r2SCAN+rVV10 with HSE06 band edges gives the Cr (110)–tetragonal zirconia-structured HfO2 (001) interface a ΦBn of 1.76 eV.
r2SCAN+rVV10 with HSE06 band edges gives zinc-blende ZnTe (111)B grown on trigonal Ag2BaS2 (0001) a band offset VBM(ZnTe) − VBM(Ag2BaS2) of 0.770 eV and a band offset CBM(ZnTe) − CBM(Ag2BaS2) of 0.817 eV.